DFT results

harmonic transition-state theory on rev-vdW-DF2 predicts that CH3C(CH3)CH3(ads) → CH3C(CH2)CH3(ads) + H(ads) on the Ru(0001) surface (remark: this method missed its lab check on barriers; the saddle is mainly another motion than the bond's breaking) has a log10 k_fwd (s⁻¹) at 200 °C of 9.2, a log10 k_fwd (s⁻¹) at 300 °C of 9.9, a log10 k_fwd (s⁻¹) at 400 °C of 10.3 and a log10 of the reverse rate constant in s⁻¹ at 300 °C, per site at unit coverages of 2.3. harmonic transition-state theory on rev-vdW-DF2 predicts that the reaction chain-C6* → CCCCC* + C* on Si-terminated tetragonal WSi2(112) (chain-C6: a chain of bare carbon atoms) (remark: this method missed its lab check on barriers; the surface itself rearranges; only an estimate, as no saddle converged) has a log10 k_fwd (s⁻¹) at 200 °C of -5.6, a log10 k_fwd (s⁻¹) at 300 °C of -2.2, a log10 k_fwd (s⁻¹) at 400 °C of 0.2 and a log10 of the reverse rate constant in s⁻¹ at 300 °C, per site at unit coverages of 3.3. harmonic transition-state theory on rev-vdW-DF2 predicts that the cyclo[C(CH2CH3)(SiI)CHCHCHCH](a) → cyclo[C(CH2CH3)(Si)CHCHCHCH](a) + I(a) step on a NiSi2(111) slab with Si termination (remark: this method missed its lab check on barriers) has a log10 k_fwd (s⁻¹) at 200 °C of 10.7, a log10 k_fwd (s⁻¹) at 300 °C of 11.0, a log10 k_fwd (s⁻¹) at 400 °C of 11.2 and a log10 of the reverse rate constant in s⁻¹ at 300 °C, per site at unit coverages of 11.1. harmonic transition-state theory on r2SCAN+rVV10//rev-vdW-DF2 gives Ni(CO)* → Ni* + CO* on the Ni(111) surface (remark: the same calculation in rev-vdW-DF2 missed its lab check on barriers; the saddle has no imaginary mode on a rigid slab) a log10 k_fwd (s⁻¹) at 200 °C of 11.0, a log10 k_fwd (s⁻¹) at 300 °C of 11.3, a log10 k_fwd (s⁻¹) at 400 °C of 11.5 and a log10 of the reverse rate constant in s⁻¹ at 300 °C, per site at unit coverages of 12.0. harmonic transition-state theory on RPBE//rev-vdW-DF2 predicts that Mo(CH2CHCHCH2)(ads) → Mo(CH2CHCCH2)(ads) + H(ads) on the Mo(110) surface has a log10 k_fwd (s⁻¹) at 200 °C of 5.5, a log10 k_fwd (s⁻¹) at 300 °C of 7.0 and a log10 k_fwd (s⁻¹) at 400 °C of 8.0. harmonic transition-state theory on optB88-vdW//rev-vdW-DF2 gives the elementary step cyclo[CCH(O)CHCHCHCH2]* → cyclo[CCH(O)CHCHCHCH]* + H* on the Rh(211) surface (remark: the same calculation in rev-vdW-DF2 missed its lab check on barriers) a log10 k_fwd (s⁻¹) at 200 °C of 6.4, a log10 k_fwd (s⁻¹) at 300 °C of 7.6, a log10 k_fwd (s⁻¹) at 400 °C of 8.5 and a log10 of the reverse rate constant in s⁻¹ at 300 °C, per site at unit coverages of 4.1. harmonic transition-state theory on rev-vdW-DF2 predicts that hydrogen transfer from CH2CCHCC* to the Sc/Si-terminated ScSi(010) surface (c < a < b axis convention) to give CHCCHCC* and H* (remark: this method missed its lab check on barriers) has a log10 k_fwd (s⁻¹) at 200 °C of 3.7, a log10 k_fwd (s⁻¹) at 300 °C of 5.4, a log10 k_fwd (s⁻¹) at 400 °C of 6.6 and a log10 of the reverse rate constant in s⁻¹ at 300 °C, per site at unit coverages of 5.1. harmonic transition-state theory on r2SCAN+rVV10//rev-vdW-DF2 gives Al(CH3)2BrCl_ads → Al(CH3)2Br_ads + Cl_ads on aluminum-terminated Al3Ta(110) (remark: the same calculation in rev-vdW-DF2 missed its lab check on barriers; an earlier saddle may be higher) a log10 k_fwd (s⁻¹) at 200 °C of 6.3, a log10 k_fwd (s⁻¹) at 300 °C of 7.5, a log10 k_fwd (s⁻¹) at 400 °C of 8.2 and a log10 of the reverse rate constant in s⁻¹ at 300 °C, per site at unit coverages of 5.2. harmonic transition-state theory on r2SCAN+rVV10//rev-vdW-DF2 gives the elementary step AlFI3* → AlFI2* + I* at the Al/Rh-terminated (110) surface of RhAl (remark: the same calculation in rev-vdW-DF2 missed its lab check on barriers; an adsorbate has partly split; the barrier may be too low, as DFT didn't follow the whole path) a log10 k_fwd (s⁻¹) at 200 °C of 9.6, a log10 k_fwd (s⁻¹) at 300 °C of 10.1 and a log10 k_fwd (s⁻¹) at 400 °C of 10.5. harmonic transition-state theory on r2SCAN+rVV10//rev-vdW-DF2 predicts that the decomposition of adsorbed Al(CH3CH(CH2)CH3)2(Me-amd) to adsorbed Al(CH3CH(CH2)CH3)(Me-amd) and CH3CH(CH2)CH3 on the (110) surface of IrAl terminated by aluminum and iridium (Me-amd: N,N'-dimethylacetamidinate) (remark: the same calculation in rev-vdW-DF2 missed its lab check on barriers) has a log10 k_fwd (s⁻¹) at 200 °C of 9.1, a log10 k_fwd (s⁻¹) at 300 °C of 9.8, a log10 k_fwd (s⁻¹) at 400 °C of 10.3, a log10 of the reverse rate constant in s⁻¹ at 300 °C, per site at unit coverages of 2.6 and a reactive sticking coefficient at 300 °C (log10) of 0.0. harmonic transition-state theory on optB88-vdW//rev-vdW-DF2 gives the reaction Co(acac)* → Co* + acac* on Co/Si-terminated CoSi(100) (acac: acetylacetonate) (remark: the same calculation in rev-vdW-DF2 missed its lab check on barriers; the saddle has no imaginary mode on a rigid slab; the barrier may be too low, as DFT didn't follow the whole path; a much lower path may exist) a log10 k_fwd (s⁻¹) at 200 °C of -0.9, a log10 k_fwd (s⁻¹) at 300 °C of 1.8, a log10 k_fwd (s⁻¹) at 400 °C of 3.8 and a log10 of the reverse rate constant in s⁻¹ at 300 °C, per site at unit coverages of 6.1. harmonic transition-state theory on optB88-vdW//rev-vdW-DF2 gives the reaction CH4* → CH3* + H* on Al/Ni-terminated NiAl(110) precovered with 5.3 CH3 per nm² (0.94 nm² surface supercell) (remark: the same calculation in rev-vdW-DF2 missed its lab check on clean surfaces' barriers) a log10 k_fwd (s⁻¹) at 200 °C of -4.5, a log10 k_fwd (s⁻¹) at 300 °C of -1.9, a log10 k_fwd (s⁻¹) at 400 °C of 0.0, a log10 of the reverse rate constant in s⁻¹ at 300 °C, per site at unit coverages of 5.8 and a log10(s_r) at 300 °C, with s_r the reactive sticking coefficient without blocking by the layer of -12.7. harmonic transition-state theory on RPBE//rev-vdW-DF2 gives the decomposition of surface-bound C2H4 to 2 surface-bound CH2 fragments on the Ir(111) facet a log10 k_fwd (s⁻¹) at 200 °C of -2.6, a log10 k_fwd (s⁻¹) at 300 °C of 0.2, a log10 k_fwd (s⁻¹) at 400 °C of 2.1, a log10 of the reverse rate constant in s⁻¹ at 300 °C, per site at unit coverages of 2.8 and a reactive sticking coefficient at 300 °C (log10) of -11.8. harmonic transition-state theory on RPBE//rev-vdW-DF2 gives the surface reaction HCN_ads → CN_ads + H_ads on tetragonal MoSi2(110) terminated by both Mo and Si atoms (remark: a much lower path may exist) a log10 k_fwd (s⁻¹) at 200 °C of -0.4, a log10 k_fwd (s⁻¹) at 300 °C of 2.2, a log10 k_fwd (s⁻¹) at 400 °C of 4.0, a log10 of the reverse rate constant in s⁻¹ at 300 °C, per site at unit coverages of 8.2 and a reactive sticking coefficient at 300 °C (log10) of -2.8. harmonic transition-state theory on optB88-vdW//rev-vdW-DF2 predicts that Cu–I bond cleavage in adsorbed CuI on Cu(111), leaving Cu* and I* (remark: the same calculation in rev-vdW-DF2 missed its lab check on barriers) has a log10 k_fwd (s⁻¹) at 200 °C of 11.0, a log10 k_fwd (s⁻¹) at 300 °C of 11.2, a log10 k_fwd (s⁻¹) at 400 °C of 11.4, a log10 of the reverse rate constant in s⁻¹ at 300 °C, per site at unit coverages of 11.6 and a reactive sticking coefficient at 300 °C (log10) of 0.0. harmonic transition-state theory on RPBE//rev-vdW-DF2 gives the surface reaction CH3CO_ads → CH3_ads + CO_ads over Pt(111) a log10 k_fwd (s⁻¹) at 200 °C of -0.5, a log10 k_fwd (s⁻¹) at 300 °C of 1.9, a log10 k_fwd (s⁻¹) at 400 °C of 3.6 and a log10 of the reverse rate constant in s⁻¹ at 300 °C, per site at unit coverages of -4.3. harmonic transition-state theory on rev-vdW-DF2 gives the dissociation of SiH3OCH(CH2N(CH3)2)(CH3)* into SiH2OCH(CH2N(CH3)2)(CH3)* and H* on Ni-terminated δ-Ni2Si(100) (cell axes b < a < c) (remark: this method missed its lab check on barriers; it probably has a faster way to split) a log10 k_fwd (s⁻¹) at 200 °C of 13.0, a log10 k_fwd (s⁻¹) at 300 °C of 13.1, a log10 k_fwd (s⁻¹) at 400 °C of 13.1, a log10 of the reverse rate constant in s⁻¹ at 300 °C, per site at unit coverages of 12.2 and a reactive sticking coefficient at 300 °C (log10) of 0.0. harmonic transition-state theory on r2SCAN+rVV10//rev-vdW-DF2 predicts that the surface reaction Mo(NH2)F(ads) → MoF(ads) + NH2(ads) on Mo/N-terminated β-Mo2N(001) (remark: the same calculation in rev-vdW-DF2 missed its lab check on barriers) has a log10 k_fwd (s⁻¹) at 200 °C of 2.8, a log10 k_fwd (s⁻¹) at 300 °C of 4.8, a log10 k_fwd (s⁻¹) at 400 °C of 6.2 and a log10 of the reverse rate constant in s⁻¹ at 300 °C, per site at unit coverages of 9.1. harmonic transition-state theory on RPBE//rev-vdW-DF2 gives the elementary step CH3C(NH)NH2* → CH3C(N)NH2* + H* at the Al/Co-terminated (110) surface of CoAl a log10 k_fwd (s⁻¹) at 200 °C of 8.9, a log10 k_fwd (s⁻¹) at 300 °C of 9.7, a log10 k_fwd (s⁻¹) at 400 °C of 10.2, a log10 of the reverse rate constant in s⁻¹ at 300 °C, per site at unit coverages of 0.9 and a reactive sticking coefficient at 300 °C (log10) of -5.4. harmonic transition-state theory on rev-vdW-DF2 predicts that H2O* + Cl* → HCl* + OH* on Si-terminated NbSi2(10-12) (remark: this method missed its lab check on barriers) has a common logarithm of the rate constant of the forward reaction in s⁻¹ per site, at 200 °C and unit coverages of 6.5, a common logarithm of the rate constant of the forward reaction in s⁻¹ per site, at 300 °C and unit coverages of 7.3, a common logarithm of the rate constant of the forward reaction in s⁻¹ per site, at 400 °C and unit coverages of 7.9 and a log10 of the reverse rate constant in s⁻¹ at 300 °C, per site at unit coverages of 9.9. harmonic transition-state theory on RPBE//rev-vdW-DF2 predicts that loss of one H atom from adsorbed CH2CHCCH to the surface, forming CHCHCCH* and H*, on Al-terminated CuAl2(001) (θ phase) has a log10 k_fwd (s⁻¹) at 200 °C of 4.1, a log10 k_fwd (s⁻¹) at 300 °C of 5.7, a log10 k_fwd (s⁻¹) at 400 °C of 6.8, a log10 of the reverse rate constant in s⁻¹ at 300 °C, per site at unit coverages of 8.1 and a reactive sticking coefficient at 300 °C (log10) of 0.0. harmonic transition-state theory on rev-vdW-DF2 gives the reaction TiCpCl3* → Ti(cyclo[CCHCHCHCH])Cl3* + H* on Si-terminated C49-TiSi2(021) (axes a < c < b) (remark: this method missed its lab check on barriers; further bonds break past the saddle) a log10 k_fwd (s⁻¹) at 200 °C of 4.1, a log10 k_fwd (s⁻¹) at 300 °C of 5.5, a log10 k_fwd (s⁻¹) at 400 °C of 6.4, a log10 of the reverse rate constant in s⁻¹ at 300 °C, per site at unit coverages of -1.8 and a reactive sticking coefficient at 300 °C (log10) of -7.8. harmonic transition-state theory on rev-vdW-DF2 predicts that the elementary step AlHBr* → AlBr* + H* at the Al/Sc-terminated (111) surface of Al3Sc (remark: this method missed its lab check on barriers) has a log10 k_fwd (s⁻¹) at 200 °C of 9.2, a log10 k_fwd (s⁻¹) at 300 °C of 9.9, a log10 k_fwd (s⁻¹) at 400 °C of 10.4 and a log10 of the reverse rate constant in s⁻¹ at 300 °C, per site at unit coverages of 8.7. harmonic transition-state theory on RPBE//rev-vdW-DF2 gives the reaction C2H4* → 2 CH2* on Si-terminated MnP-type RhSi(011) (axes b < a < c) a log10 k_fwd (s⁻¹) at 200 °C of -6.9, a log10 k_fwd (s⁻¹) at 300 °C of -3.4, a log10 k_fwd (s⁻¹) at 400 °C of -0.9, a log10 of the reverse rate constant in s⁻¹ at 300 °C, per site at unit coverages of 2.6 and a reactive sticking coefficient at 300 °C (log10) of -16.2.